Relaxed structures from a DFT study of these cases:
- N on O's site with added H near the interface of amorphous SiO2 on amorphous InGaZnO4
- N on O's site near the interface of amorphous SiO2 on amorphous InGaZnO4

They can include metastable forms and reference structures, such as a clean host or a free molecule. Learned potentials proposed many of the starting structures, and made any amorphous part.

A periodic cell (Ga20HIn20NO149Si35Zn20, charge +3, net moment 1 μB), relaxed in r2SCAN:
246
Lattice="11 0 0 0 11 0 0 0 26.3236" pbc="T T T"
Si 9.289 10.12 0.092
O 4.71 10.289 0.115
O 7.604 9.993 0.176
O 6.724 1.921 0.438
O 9.721 0.576 0.548
O 1.528 7.487 0.497
Zn 8.836 2.2 0.63
O 4.652 3.775 0.583
Zn 0.449 5.796 0.55
Ga 6.254 0.183 0.714
O 2.188 2.535 0.741
O 2.049 10.422 0.838
In 5.392 5.815 0.89
O 9.534 6.037 0.974
O 9.982 9.057 1.146
O 6.597 7.509 1.153
Ga 0.886 8.755 1.82
In 8.589 7.584 1.858
Zn 3.019 3.907 1.979
In 1.912 1.044 2.194
O 9.046 3.33 2.183
O 1.082 4.787 2.187
O 6.002 10.84 2.493
Zn 4.615 9.411 2.645
O 4.319 5.442 2.685
O 2.75 8.457 2.78
Ga 10.712 3.686 2.859
O 10.975 7.542 3.082
O 0.383 2.025 3.221
O 5.954 2.889 3.203
O 0.707 10.23 3.186
Zn 7.816 2.593 3.423
O 3.462 10.965 3.379
O 3.083 2.58 3.494
O 8.138 8.575 3.632
Zn 3.709 7.016 3.731
Ga 5.567 4.576 3.801
Zn 7.407 10.328 3.766
O 7.032 5.686 3.936
Zn 0.841 5.984 3.864
In 4.997 1.243 4.034
O 8.508 0.916 4.105
Ga 2.262 9.754 4.074
O 5.127 8.297 4.293
In 10.576 0.602 4.492
O 10.437 4.583 4.516
In 9.946 8.285 4.75
Zn 6.848 7.467 4.872
O 2.431 6.227 4.955
Ga 2.51 2.259 5.228
In 8.478 4.992 5.348
O 6.242 10.94 5.276
O 1.514 0.735 5.537
O 4.791 4.611 5.48
O 7.353 3.221 5.574
O 2.545 9.15 5.733
O 10.012 10.052 5.776
O 4.18 1.824 5.948
O 8.624 7.009 5.851
Zn 5.067 9.385 5.978
O 0.192 7.216 6.1
In 7.876 1.191 6.235
N 10.079 1.961 6.323
Ga 3.187 5.063 6.294
O 1.916 3.647 6.37
Zn 10.918 3.741 6.425
Ga 1.915 7.606 6.504
Ga 5.723 3.595 6.756
H 10.591 1.393 7.004
O 6.257 8.024 6.957
O 9.508 4.882 7.305
In 2.014 10.628 7.308
O 3.038 6.487 7.444
Ga 9.966 6.786 7.45
O 6.191 1.91 7.545
O 4.252 10.19 7.556
Ga 4.574 1.005 7.699
O 6.656 4.95 7.728
Zn 9.917 10.079 7.721
O 4.101 3.994 7.947
O 7.891 10.763 7.866
Ga 7.47 8.919 8.008
O 1.593 8.771 8.229
Zn 5.631 6.611 8.276
O 9.213 8.309 8.254
O 2.818 1.329 8.37
O 8.703 2.262 8.39
O 0.256 0.186 8.528
Ga 2.501 3.146 8.5
Ga 8.058 4.022 8.582
O 0.345 6.357 8.741
O 0.665 3.371 8.856
Ga 7.071 1.233 9.208
Zn 10.415 1.822 9.281
In 2.299 7.07 9.396
O 4.426 7.606 9.466
O 5.19 0.665 9.632
Ga 10.823 4.867 9.596
O 6.854 8.924 9.749
Zn 5.071 4.06 9.847
In 4.805 9.591 9.761
O 6.803 3.099 9.902
O 8.986 4.916 9.925
Zn 0.916 9.644 9.969
O 3.317 3.109 10.309
O 6.169 5.817 10.509
O 3.299 5.706 10.636
O 2.893 10.109 10.714
O 7.75 0.564 10.825
In 3.16 1.129 10.837
O 10.332 10.266 10.881
In 8.399 9.462 11.038
O 1.373 8.055 11.129
O 9.855 2.33 11.235
Ga 7.907 5.784 11.197
O 0.514 4.987 11.309
Ga 4.729 6.696 11.303
Zn 2.366 4.291 11.515
O 8.877 7.274 11.679
In 7.789 2.49 11.756
O 1.309 1.549 11.886
Ga 10.65 0.76 11.956
O 4.774 8.449 12.041
In 0.228 6.866 12.411
O 5.736 2.528 12.46
Zn 10.509 3.816 12.491
O 7.758 4.498 12.526
In 2.721 8.938 12.729
O 3.6 1.059 12.973
O 7.599 9.401 12.983
O 4.58 5.649 13.057
O 2.441 4.138 13.447
O 2.228 6.841 13.403
Si 5.079 1.404 13.486
O 9.905 10.959 13.463
O 5.922 0.06 13.639
O 10.252 5.45 13.621
Zn 8.528 7.778 13.625
Ga 5.761 9.066 13.559
O 10.422 8.317 13.715
O 1.355 10.143 13.743
In 6.08 4.306 13.794
In 1.899 2.031 13.915
O 8.214 2.018 13.934
Si 3.134 5.575 13.903
Zn 7.895 0.09 13.969
O 10.818 2.596 13.962
Si 10.847 9.805 14.19
O 6.598 7.571 14.39
O 4.082 9.159 14.508
O 5.125 2.552 14.657
Si 9.472 2.481 14.888
Si 9.796 5.386 15.174
O 8.667 6.569 15.395
O 9.12 3.95 15.467
O 3.464 5.59 15.479
O 6.421 5.149 15.559
Si 7.013 6.613 15.653
O 10.377 9.933 15.746
O 2.258 1.94 15.862
O 9.776 1.481 16.11
O 0.066 5.619 16.113
Si 4.054 9.619 16.09
O 5.375 10.548 16.239
O 7.891 10.772 16.352
O 2.739 10.437 16.518
Si 9.511 10.971 16.633
O 4.41 3.651 16.998
Si 3.603 5.042 17.007
Si 2.47 0.947 17.1
O 6.669 7.295 17.059
O 4.259 8.38 17.084
Si 6.508 0.133 17.214
O 6.28 1.728 17.366
O 2.102 4.868 17.604
Si 0.599 5.473 17.629
Si 5.274 7.417 17.896
O 3.757 1.367 18.011
Si 4.943 2.471 17.954
O 4.471 6.022 17.967
O 1.181 0.954 18.069
O 0.614 6.972 18.24
O 9.852 10.782 18.18
O 10.587 4.543 18.487
O 6.51 10.447 18.671
Si 10.896 0.728 19.009
O 10.054 2.082 19.274
O 5.755 8.018 19.325
O 5.333 3.072 19.405
O 2.624 8.069 19.585
Si 1.164 7.371 19.697
Si 10.332 3.585 19.769
Si 5.884 9.557 19.875
O 4.355 9.938 20.266
O 0.331 0.046 20.39
O 3.115 4.024 20.402
O 0.175 8.413 20.441
O 1.313 6.024 20.567
O 0.65 3.505 20.688
Si 4.691 3.853 20.658
O 9.111 4.135 20.711
Si 3.343 8.815 20.839
O 5.271 5.357 20.857
Si 1.77 4.572 21.082
O 6.725 9.755 21.231
Si 0.623 9.736 21.279
O 4.07 7.668 21.742
O 2.19 9.581 21.674
O 4.938 3.022 22.022
Si 5.029 6.408 22.064
Si 8.815 3.978 22.292
O 6.499 6.958 22.419
O 7.518 3.066 22.553
O 1.937 4.697 22.681
O 10.821 9.852 22.658
Si 6.739 10.374 22.748
O 6.058 0.839 22.824
O 8.918 8.059 22.875
Si 6.088 2.433 22.984
O 10.144 3.406 23.017
O 8.556 5.418 23.08
O 8.317 10.626 23.069
Si 7.862 6.905 23.233
O 4.388 5.575 23.334
Si 9.442 9.521 23.381
O 6.066 9.394 23.829
Si 2.936 5.057 23.879
O 5.756 2.852 24.526
Si 10.578 3.421 24.576
O 2.347 6.334 24.714
O 0.748 2.348 24.848
O 2.983 3.702 24.794
O 7.572 6.96 24.846
O 9.719 9.544 24.974
O 2.802 9.093 25.082
O 2.983 0.92 25.167
O 10.893 4.926 25.164
Si 2.263 2.382 25.439
O 9.153 3.159 25.357
In 8.699 5.278 25.582
In 6.154 8.467 25.611
Si 2.734 7.57 25.683
Si 3.117 10.467 25.916
Si 5.945 3.223 26.082
O 4.287 7.288 26.169
O 6.881 4.562 26.293

A periodic cell (Ga20HIn20NO149Si35Zn20, charge +3, net moment 1 μB), relaxed in r2SCAN:
246
Lattice="11 0 0 0 11 0 0 0 26.3236" pbc="T T T"
O 6.84 4.566 0
Si 9.283 10.125 0.095
O 4.658 10.291 0.115
O 7.589 10.003 0.187
O 6.679 1.918 0.429
O 9.747 0.566 0.545
Zn 8.812 2.159 0.504
Zn 0.415 5.803 0.508
O 1.503 7.485 0.479
O 4.602 3.771 0.574
Ga 6.213 0.176 0.696
O 2.092 2.53 0.712
O 1.995 10.405 0.814
In 5.347 5.825 0.887
O 9.514 6.046 0.971
O 6.561 7.514 1.134
O 9.962 9.044 1.138
In 8.554 7.589 1.826
Ga 0.837 8.759 1.784
Zn 2.966 3.908 1.918
In 1.809 1.034 2.148
O 9.042 3.302 2.062
O 1.044 4.789 2.167
O 5.935 10.857 2.48
Zn 4.533 9.439 2.618
O 4.246 5.449 2.664
Ga 10.652 3.691 2.792
O 2.684 8.462 2.765
O 10.95 7.57 3.083
Zn 7.787 2.569 3.247
O 5.934 2.895 3.21
O 0.647 10.268 3.163
O 0.413 2.095 3.343
O 3.093 2.584 3.423
O 3.37 10.986 3.378
O 8.086 8.594 3.593
Zn 3.642 7.021 3.724
Zn 7.36 10.346 3.735
Ga 5.489 4.575 3.776
Zn 0.8 5.996 3.813
O 6.92 5.734 3.877
In 4.939 1.255 4.01
O 8.444 0.952 4.08
Ga 2.189 9.746 4.058
O 5.038 8.329 4.272
O 10.271 4.652 4.41
In 10.503 0.596 4.49
In 9.886 8.284 4.734
Zn 6.774 7.534 4.812
O 2.367 6.202 4.949
Ga 2.415 2.163 5.071
In 8.308 5.057 5.306
O 6.17 10.951 5.253
O 4.745 4.612 5.464
O 1.39 0.743 5.583
O 7.268 3.265 5.642
O 2.476 9.18 5.726
O 9.874 10.06 5.741
O 8.543 7.046 5.828
O 4.03 1.764 5.93
Zn 4.978 9.41 5.97
O 1.661 3.681 6.078
O 0.154 7.238 6.095
In 7.724 1.187 6.204
Zn 10.61 3.78 6.173
N 9.861 2.006 6.266
Ga 3.142 5.082 6.28
Ga 1.867 7.652 6.544
Ga 5.646 3.625 6.793
O 6.184 8.063 6.931
H 1.558 3.312 6.978
O 9.418 4.925 7.267
In 1.962 10.666 7.337
O 3.109 6.563 7.403
Ga 9.933 6.804 7.44
O 6.086 1.939 7.572
O 4.171 10.197 7.572
Ga 4.502 1.005 7.718
Zn 9.85 10.154 7.682
O 3.831 3.993 7.75
O 6.536 4.962 7.795
O 7.8 10.773 7.858
Ga 7.432 8.892 8
Zn 5.425 6.604 8.101
O 9.193 8.337 8.221
O 1.603 8.757 8.236
O 8.686 2.298 8.325
O 0.227 0.19 8.486
O 2.81 1.359 8.522
Ga 8.012 4.047 8.569
O 0.36 6.338 8.692
O 0.797 3.406 8.807
Ga 2.663 3.175 8.879
Zn 10.436 1.847 9.111
Ga 7.058 1.167 9.216
In 2.314 7.052 9.407
O 4.464 7.543 9.504
Ga 10.845 4.859 9.575
O 5.192 0.622 9.655
O 6.868 8.886 9.757
In 4.829 9.544 9.783
O 6.911 3.023 9.932
O 8.998 4.933 9.883
Zn 0.929 9.582 9.978
O 3.504 3.093 10.542
Zn 5.308 3.872 10.549
O 3.267 5.697 10.684
O 2.93 10.033 10.747
O 7.79 0.508 10.804
O 6.189 5.661 10.776
In 3.212 1.04 10.906
O 10.366 10.208 10.878
In 8.424 9.441 11.037
O 1.408 8.002 11.144
O 9.931 2.314 11.156
O 0.507 4.954 11.297
Ga 7.987 5.733 11.258
Ga 4.733 6.661 11.333
Zn 2.354 4.326 11.627
O 8.916 7.247 11.703
In 7.899 2.371 11.776
Ga 10.7 0.735 11.877
O 1.365 1.523 11.879
O 4.812 8.411 12.062
O 5.787 2.568 12.399
In 0.264 6.852 12.425
Zn 10.452 3.818 12.484
O 7.925 4.395 12.554
In 2.752 8.887 12.753
O 3.651 1.1 13.013
O 7.637 9.389 12.995
O 4.613 5.579 13.103
O 2.275 6.811 13.434
O 9.963 10.977 13.429
Si 5.144 1.448 13.48
O 2.45 4.123 13.534
O 5.975 0.091 13.594
O 10.293 5.456 13.633
Zn 8.579 7.781 13.646
Ga 5.806 9.063 13.561
O 10.47 8.326 13.709
O 1.411 10.142 13.75
In 6.207 4.299 13.827
In 1.905 2.003 13.927
O 10.839 2.605 13.947
Zn 7.943 0.06 13.995
O 8.244 1.993 13.962
Si 3.176 5.551 13.964
Si 10.89 9.82 14.168
O 6.639 7.576 14.426
O 4.132 9.166 14.509
O 5.221 2.573 14.657
Si 9.513 2.479 14.895
Si 9.841 5.386 15.185
O 8.719 6.574 15.418
O 9.155 3.951 15.467
O 3.501 5.62 15.534
O 6.481 5.154 15.592
Si 7.066 6.623 15.684
O 10.399 9.945 15.721
O 2.264 1.924 15.88
O 9.827 1.486 16.12
O 0.125 5.61 16.106
Si 4.105 9.624 16.092
O 5.415 10.571 16.225
O 7.925 10.787 16.358
O 2.783 10.426 16.528
Si 9.549 10.974 16.631
O 4.436 3.664 17.026
Si 2.502 0.932 17.115
Si 3.634 5.058 17.054
O 6.726 7.288 17.1
O 4.328 8.389 17.086
Si 6.539 0.147 17.218
O 6.315 1.742 17.378
O 2.132 4.888 17.647
Si 0.624 5.481 17.634
Si 5.323 7.423 17.92
O 3.795 1.364 18.012
Si 4.973 2.476 17.969
O 4.509 6.035 18.008
O 1.225 0.931 18.097
O 0.609 6.984 18.235
O 9.893 10.765 18.174
O 10.593 4.546 18.461
O 6.521 10.455 18.672
Si 10.918 0.723 19.013
O 10.07 2.079 19.239
O 5.35 3.07 19.425
O 5.787 8.029 19.35
O 2.616 8.089 19.574
Si 10.331 3.585 19.738
Si 1.159 7.387 19.692
Si 5.894 9.574 19.885
O 4.359 9.942 20.265
O 0.323 0.059 20.411
O 3.118 4.043 20.385
O 0.171 8.425 20.441
O 1.311 6.036 20.556
O 0.65 3.512 20.656
Si 4.689 3.859 20.665
O 9.094 4.128 20.658
Si 3.338 8.824 20.833
O 5.281 5.357 20.873
Si 1.765 4.58 21.061
O 6.728 9.786 21.241
Si 0.619 9.742 21.289
O 4.047 7.664 21.734
O 2.189 9.59 21.673
O 4.904 3.023 22.03
Si 5.012 6.412 22.071
Si 8.793 3.994 22.242
O 6.465 6.99 22.441
O 7.492 3.088 22.511
O 1.923 4.692 22.66
O 10.818 9.849 22.67
O 6.054 0.859 22.839
Si 6.74 10.399 22.76
O 8.891 8.077 22.865
Si 6.075 2.455 22.98
O 10.132 3.432 22.956
O 8.538 5.437 23.011
O 8.317 10.648 23.08
Si 7.851 6.909 23.219
O 4.363 5.574 23.335
Si 9.431 9.528 23.384
O 6.057 9.425 23.84
Si 2.908 5.051 23.868
O 5.746 2.886 24.519
Si 10.528 3.436 24.524
O 2.315 6.329 24.698
O 0.688 2.346 24.799
O 2.938 3.694 24.783
O 7.569 6.944 24.836
O 9.697 9.53 24.977
O 10.855 4.918 25.149
O 2.768 9.09 25.058
O 2.927 0.916 25.154
O 9.076 3.166 25.252
Si 2.194 2.377 25.407
In 8.668 5.261 25.602
In 6.148 8.455 25.592
Si 2.705 7.567 25.662
Si 3.072 10.462 25.896
Si 5.907 3.23 26.083
O 4.259 7.291 26.147

A periodic cell (Ga20HIn20NO149Si35Zn20, charge +4), relaxed in r2SCAN:
246
Lattice="11 0 0 0 11 0 0 0 26.3236" pbc="T T T"
O 6.823 4.589 0.009
O 7.441 9.966 0.08
Si 9.11 10.075 0.135
O 6.656 1.939 0.472
O 4.585 3.785 0.545
Zn 8.815 2.195 0.619
Zn 0.344 5.731 0.567
O 1.404 7.531 0.573
Ga 6.177 0.201 0.698
O 9.495 0.48 0.75
O 2.144 2.655 0.683
In 5.279 5.833 0.814
O 9.414 6.045 0.916
O 2.124 10.554 0.857
O 9.684 8.935 1.192
O 6.36 7.627 1.321
Ga 0.43 8.59 1.801
Zn 3.003 3.977 1.967
In 8.38 7.352 2.02
In 2.051 1.16 2.129
O 9.062 3.336 2.188
O 1.035 4.761 2.191
Zn 5.21 8.847 2.51
O 5.983 10.714 2.473
O 3.304 8.339 2.648
O 4.411 5.376 2.687
Ga 10.743 3.564 2.853
O 0.362 1.856 3.082
O 10.798 7.313 3.086
O 5.995 2.78 3.231
O 0.726 9.843 3.202
Zn 7.87 2.525 3.397
O 3.273 0.136 3.519
O 3.04 2.717 3.502
O 8.134 8.541 3.715
Zn 7.486 10.328 3.703
Ga 5.671 4.505 3.777
Zn 3.846 6.891 3.814
Ga 2.501 9.527 3.768
O 7.159 5.645 3.881
Zn 0.844 5.873 3.913
In 5.001 1.127 4.011
O 8.632 0.887 4.152
In 10.712 0.412 4.373
O 5.285 8.114 4.448
O 10.537 4.368 4.588
In 9.995 8.274 4.771
O 2.462 6.185 4.925
Zn 6.96 7.384 5.07
Ga 2.529 2.255 5.21
O 6.28 10.858 5.231
In 8.586 4.906 5.32
O 4.886 4.612 5.462
O 7.398 3.188 5.572
O 2.509 9.18 5.571
O 1.281 0.985 5.71
O 10.014 10.067 5.802
O 4.183 1.748 5.913
O 8.712 6.927 5.857
Zn 5.105 9.309 6.005
O 0.257 7.191 6.073
In 7.803 1.078 6.156
Ga 3.273 5.072 6.28
O 2.013 3.655 6.428
Zn 0.037 3.69 6.532
Ga 1.98 7.656 6.464
Ga 5.809 3.6 6.767
N 9.749 2.096 6.957
O 6.358 8.002 7.034
H 10.424 1.344 7.146
In 2.052 10.652 7.216
O 9.599 4.878 7.3
O 3.108 6.52 7.396
Ga 10.052 6.777 7.449
O 6.256 1.859 7.519
O 4.256 10.156 7.508
Ga 4.607 0.964 7.657
O 6.783 4.96 7.685
Zn 10.021 10.064 7.765
O 4.246 4.006 7.941
O 7.94 10.797 7.914
O 1.645 8.782 8.146
Ga 7.546 8.921 8.082
O 9.194 2.36 8.248
O 9.291 8.312 8.234
Zn 5.707 6.538 8.319
O 2.884 1.335 8.368
Ga 2.644 3.168 8.483
Ga 8.195 4.072 8.536
O 0.354 0.17 8.566
O 0.411 6.356 8.733
O 0.804 3.395 8.894
Ga 7.03 1.067 9.247
In 2.352 7.104 9.36
Zn 10.769 1.778 9.516
O 4.505 7.557 9.457
O 5.214 0.6 9.595
Ga 10.912 4.879 9.624
O 7.074 2.981 9.731
O 6.93 8.932 9.807
In 4.856 9.527 9.837
O 9.063 4.93 9.928
Zn 5.281 3.885 9.954
Zn 0.999 9.678 9.98
O 3.456 3.123 10.303
O 6.187 5.696 10.507
O 3.251 5.765 10.668
O 2.949 10.106 10.718
O 7.843 0.514 10.809
In 3.24 1.135 10.838
O 10.423 10.279 10.943
O 1.401 8.065 11.109
In 8.494 9.464 11.107
Ga 7.941 5.736 11.229
O 9.925 2.308 11.261
O 0.565 4.976 11.336
Ga 4.752 6.625 11.323
Zn 2.429 4.273 11.501
O 8.868 7.257 11.699
O 1.368 1.579 11.841
In 7.843 2.423 11.752
O 4.817 8.422 12.011
Ga 10.73 0.751 12.07
O 5.77 2.439 12.193
In 0.294 6.866 12.424
Zn 10.547 3.815 12.508
O 7.773 4.433 12.524
In 2.744 8.948 12.72
O 3.638 1.06 12.951
O 7.652 9.39 13.042
O 4.618 5.616 13.055
Si 5.15 1.472 13.396
O 2.461 4.155 13.442
O 2.273 6.859 13.399
O 5.958 0.067 13.523
Ga 5.776 9.089 13.534
O 9.891 10.932 13.508
O 10.272 5.45 13.606
Zn 8.54 7.749 13.651
O 10.437 8.295 13.73
O 1.34 10.145 13.722
In 6.072 4.155 13.817
O 8.252 2.008 13.938
In 2.015 2.07 13.93
O 10.866 2.539 13.924
Si 3.172 5.586 13.902
Zn 7.876 0.095 14.037
Si 10.85 9.783 14.224
O 6.584 7.566 14.363
O 4.096 9.2 14.472
O 5.14 2.486 14.632
Si 9.528 2.463 14.877
Si 9.806 5.389 15.159
O 9.179 3.934 15.448
O 8.648 6.553 15.359
O 6.415 5.136 15.527
O 3.461 5.624 15.481
Si 6.989 6.599 15.627
O 10.383 9.911 15.783
O 2.1 1.988 15.917
O 9.837 1.477 16.105
O 0.057 5.675 16.101
Si 4.07 9.689 16.051
O 5.391 10.619 16.175
O 7.898 10.833 16.32
O 2.745 10.502 16.462
Si 9.524 10.984 16.642
O 4.378 3.714 17.038
Si 3.575 5.098 17.022
O 6.653 7.299 17.027
Si 2.437 0.976 17.117
O 4.281 8.46 17.054
Si 6.503 0.202 17.179
O 6.277 1.788 17.381
O 2.07 4.939 17.612
Si 0.57 5.55 17.627
Si 5.268 7.472 17.871
O 3.747 1.405 17.984
Si 4.928 2.52 17.956
O 4.431 6.102 17.966
O 1.19 0.918 18.143
O 0.582 7.063 18.204
O 9.821 10.829 18.2
O 10.541 4.637 18.486
O 6.5 10.483 18.617
Si 10.855 0.778 19.041
O 10.045 2.162 19.25
O 5.75 8.071 19.299
O 5.29 3.093 19.429
O 2.589 8.198 19.536
Si 1.147 7.465 19.655
Si 10.28 3.671 19.761
Si 5.882 9.613 19.836
O 4.364 10.01 20.255
O 3.051 4.023 20.424
O 0.15 8.475 20.433
O 0.219 0.116 20.456
O 1.342 6.104 20.493
O 0.579 3.61 20.702
Si 4.63 3.878 20.671
O 9.05 4.214 20.706
Si 3.311 8.913 20.806
O 5.178 5.397 20.863
Si 1.726 4.656 21.067
O 6.758 9.827 21.17
Si 0.575 9.787 21.299
O 2.159 9.68 21.646
O 4.013 7.743 21.699
O 4.883 3.07 22.049
Si 4.949 6.475 22.044
Si 8.752 4.037 22.285
O 6.437 6.998 22.381
O 7.469 3.107 22.526
O 1.856 4.848 22.663
O 10.79 9.827 22.698
Si 6.724 10.415 22.696
O 6.038 0.875 22.801
Si 6.051 2.467 22.976
O 10.082 3.471 23.007
O 8.851 8.072 22.985
O 8.453 5.452 23.143
O 8.287 10.645 23.098
O 4.298 5.701 23.35
Si 7.745 6.951 23.277
Si 9.408 9.54 23.436
O 6.004 9.393 23.706
Si 2.846 5.164 23.877
O 5.75 2.877 24.528
Si 10.512 3.437 24.565
O 2.922 3.778 24.736
O 0.696 2.377 24.817
O 2.234 6.392 24.78
O 7.372 6.981 24.884
O 9.692 9.601 25.033
O 2.95 1 25.112
O 2.687 9.152 25.111
O 10.82 4.934 25.171
O 9.088 3.14 25.336
Si 2.22 2.455 25.386
In 8.618 5.271 25.522
In 5.982 8.542 25.536
Si 2.612 7.645 25.733
Si 3.085 10.553 25.88
Si 5.901 3.235 26.087
O 4.192 7.343 26.156
O 4.709 10.349 26.26

A periodic cell (Ga20HIn20NO149Si35Zn20, charge +4), relaxed in r2SCAN:
246
Lattice="11 0 0 0 11 0 0 0 26.3236" pbc="T T T"
O 6.835 4.584 0.047
O 7.424 9.962 0.102
Si 9.087 10.012 0.195
O 6.688 1.931 0.489
Zn 8.931 2.095 0.46
O 4.591 3.754 0.525
O 2.08 2.689 0.646
Zn 0.321 5.692 0.58
O 1.357 7.517 0.554
Ga 6.154 0.201 0.667
In 5.242 5.832 0.75
O 9.509 0.391 0.874
O 9.398 6.011 0.936
O 2.216 10.603 0.858
O 9.601 8.833 1.222
O 6.316 7.618 1.298
Ga 0.342 8.488 1.809
Zn 2.991 4.002 1.904
O 9.165 3.246 2.045
In 2.056 1.185 2.093
In 8.289 7.232 2.08
O 1.035 4.758 2.227
O 5.864 10.725 2.438
Zn 5.136 8.82 2.462
O 4.381 5.397 2.633
O 3.223 8.358 2.623
Ga 10.74 3.561 2.869
Zn 7.847 2.465 3.091
O 10.758 7.275 3.142
O 0.662 9.845 3.092
O 6.022 2.796 3.246
O 0.482 1.909 3.261
O 3.152 2.69 3.375
O 3.091 0.191 3.688
Ga 5.658 4.534 3.711
O 8.097 8.532 3.717
Ga 2.414 9.517 3.748
Zn 7.39 10.292 3.652
O 7.175 5.657 3.754
Zn 3.797 6.899 3.777
In 4.93 1.153 3.945
O 8.523 0.899 4.049
Zn 0.795 5.842 3.979
In 10.544 0.327 4.154
O 5.237 8.125 4.401
O 10.429 4.363 4.584
In 9.934 8.229 4.818
O 2.433 6.219 4.928
Zn 6.91 7.398 5.048
Ga 2.491 2.268 5.058
O 6.215 10.891 5.163
In 8.511 4.899 5.282
O 4.89 4.662 5.388
O 2.278 9.146 5.541
O 1.212 0.957 5.74
O 7.363 3.234 5.703
O 9.942 10.094 5.71
O 4.109 1.778 5.845
O 8.646 6.881 5.879
Zn 5.103 9.348 5.923
In 7.692 1.087 6.098
O 1.843 3.689 6.077
O 0.207 7.088 6.086
Ga 3.217 5 6.214
H 0.677 1.385 6.43
Ga 1.947 7.578 6.454
Zn 10.979 3.748 6.611
Ga 5.739 3.637 6.765
N 9.587 2.102 7.009
O 6.291 8.083 6.994
In 2.076 10.503 7.253
O 9.426 4.825 7.409
O 3.212 6.514 7.357
O 4.182 10.192 7.36
O 6.165 1.879 7.526
Ga 9.995 6.757 7.476
Ga 4.538 0.978 7.583
O 4.029 3.993 7.696
O 6.531 5.096 7.716
Zn 9.91 10.135 7.698
O 7.856 10.79 7.89
Zn 5.286 6.647 8
Ga 7.491 8.894 8.107
O 9.379 2.078 8.223
O 9.256 8.333 8.161
O 1.639 8.661 8.159
O 0.366 0.114 8.403
O 2.847 1.345 8.367
Ga 2.686 3.184 8.604
Ga 7.933 4.418 8.668
O 0.385 6.295 8.707
O 0.816 3.442 8.754
Ga 6.99 1.06 9.231
In 2.335 7.07 9.395
O 4.49 7.564 9.505
O 5.175 0.539 9.561
Zn 0.125 1.701 9.555
Ga 10.855 4.844 9.632
O 7.154 2.997 9.682
O 6.964 8.893 9.858
O 9.017 5.04 10.011
In 4.942 9.483 10.04
Zn 0.939 9.624 9.986
O 3.517 3.12 10.331
Zn 5.407 3.753 10.491
In 3.24 1.059 10.725
O 6.214 5.594 10.711
O 3.251 5.75 10.698
O 7.749 0.526 10.82
O 3.003 10.016 10.771
O 10.335 10.265 10.846
O 1.23 1.359 11.137
O 1.372 8.033 11.111
In 8.451 9.501 11.198
O 9.92 2.337 11.307
O 0.582 4.934 11.308
Ga 4.768 6.606 11.314
Ga 7.95 5.756 11.423
Zn 2.445 4.268 11.537
In 7.893 2.39 11.801
O 8.864 7.288 11.809
Ga 10.723 0.716 12.004
O 5.747 2.513 12.107
O 4.862 8.385 12.059
In 0.272 6.865 12.424
Zn 10.601 3.777 12.529
O 7.781 4.384 12.64
In 2.746 8.932 12.732
O 3.458 1.29 12.864
O 4.615 5.627 13.097
O 7.608 9.455 13.143
Si 5.03 1.561 13.29
O 5.834 0.173 13.426
O 2.277 6.901 13.434
O 2.423 4.237 13.485
O 9.92 10.914 13.456
O 10.32 5.421 13.599
Ga 5.789 9.061 13.596
Zn 8.569 7.82 13.747
O 1.373 10.159 13.693
O 10.48 8.293 13.757
O 0.055 2.453 13.902
In 6.072 4.213 13.917
Si 3.184 5.65 13.946
O 8.357 1.986 13.962
Zn 7.771 0.148 14.114
Si 10.886 9.798 14.201
In 2.246 2.305 14.298
O 6.606 7.529 14.421
O 4.933 2.578 14.533
O 4.118 9.223 14.497
Si 9.682 2.412 14.856
Si 9.874 5.376 15.162
O 9.341 3.884 15.432
O 8.695 6.507 15.393
O 3.489 5.63 15.519
O 6.465 5.11 15.646
Si 7.04 6.58 15.686
O 10.418 9.907 15.764
O 9.963 1.457 16.108
O 0.132 5.704 16.088
Si 4.126 9.727 16.072
O 5.47 10.64 16.15
O 2.023 2.071 16.223
O 7.952 10.886 16.328
O 2.823 10.573 16.487
Si 9.589 10.982 16.644
O 4.372 3.712 17.085
Si 3.612 5.123 17.071
O 6.722 7.313 17.076
O 4.349 8.501 17.075
Si 6.551 0.236 17.188
Si 2.487 0.968 17.296
O 6.31 1.824 17.369
Si 0.6 5.586 17.631
O 2.106 4.992 17.656
Si 5.326 7.501 17.896
Si 4.975 2.539 18.004
O 4.485 6.131 17.985
O 3.835 1.389 18.103
O 0.586 7.095 18.22
O 9.87 10.813 18.202
O 1.296 0.778 18.363
O 10.558 4.651 18.453
O 6.53 10.514 18.621
Si 10.867 0.74 19.113
O 10.092 2.158 19.225
O 5.789 8.104 19.328
O 5.378 3.135 19.456
O 2.606 8.259 19.528
Si 10.301 3.677 19.724
Si 1.186 7.485 19.662
Si 5.92 9.648 19.852
O 4.402 10.051 20.269
O 3.081 3.96 20.416
O 1.446 6.106 20.451
O 0.185 8.449 20.491
O 0.074 0.09 20.566
O 0.597 3.634 20.668
Si 4.662 3.889 20.687
O 9.062 4.222 20.659
Si 3.327 8.969 20.803
O 5.14 5.429 20.867
Si 1.768 4.649 21.034
O 6.812 9.864 21.171
Si 0.572 9.775 21.356
O 2.174 9.747 21.633
O 4.013 7.79 21.704
Si 4.943 6.516 22.043
O 4.923 3.093 22.07
Si 8.77 4.058 22.241
O 6.444 7.011 22.36
O 7.51 3.102 22.497
O 1.882 4.851 22.632
Si 6.775 10.422 22.707
O 6.083 0.88 22.818
O 10.849 9.754 22.791
O 10.121 3.522 22.948
Si 6.098 2.472 22.975
O 8.855 8.068 23.029
O 8.45 5.457 23.117
O 8.341 10.648 23.117
Si 7.737 6.948 23.273
O 4.301 5.749 23.36
Si 9.433 9.526 23.485
O 6.055 9.388 23.696
Si 2.843 5.199 23.857
O 5.813 2.886 24.532
Si 10.52 3.46 24.506
O 2.919 3.82 24.732
O 2.202 6.425 24.742
O 0.697 2.39 24.757
O 7.344 6.945 24.879
O 2.953 1.036 25.079
O 2.643 9.179 25.105
O 9.69 9.594 25.088
O 9.081 3.125 25.242
O 10.812 4.934 25.169
Si 2.211 2.484 25.349
In 8.617 5.262 25.522
In 5.979 8.539 25.512
Si 2.569 7.666 25.716
Si 3.099 10.583 25.837
Si 5.932 3.226 26.094
O 4.15 7.363 26.141
O 4.724 10.361 26.17
